We ran r2SCAN+rVV10 on the band of the bend of OH bonded to Si (mixed with the Si-O stretch of OH bonded to Si; motion of the slab's own bonds; the 2nd highest in wavenumber of 3 such; one mode per cell) at the reacting site before the step Hf-O-H* + HfCl4 → Hf-O-HfCl3* + HCl (earlier: HfCl4 binds at O-H and loses Cl as HCl, then H2O replaces the grafted group's Cl with OH, releasing HCl (three times)) on (101)-oriented alpha-cristobalite SiO2 with 4.9 Q3 Si-OH surface sites per nm² (1.6 nm² cell) (remark: not checked against measurements) and found that its IR band intensity per simulation cell (electric field along the surface normal) is 5.4 km/mol.